Calculated properties

compound & symmetry & case & functional & remark & result \\
\hline
(Ta$_{x}$V$_{1-x}$)$_{2}$C (x = 0.738) & No. 164 & chemically disordered alloy & DFT-r2SCAN & - & alloy formation energy relative to the end members 40.5 meV atom⁻¹; regular-solution coefficient of the mixing energy 0.314 eV per shared site; D$_{calc}$ 12.92 g/cm3; excess volume over the linear Vegard interpolation between end members 1.1 % \\
orthorhombic lanthanum scandate & No. 62 & F on the O site, site 4c at 0.47 0.25 0.6, in the growth that favours it most & r2SCAN with HSE06 band edges & further charges may be stable & defect formation energy at the valence band maximum (q = +1) -4.18 eV; defect formation energy at the valence band maximum (q = -1) 6.89 eV \\